{"compound": "Sc2CrH6", "space_group": "No. 225", "system": "(111) facet, 7.5 Å film", "method": "PBEsol", "EA [eV]": 2.25}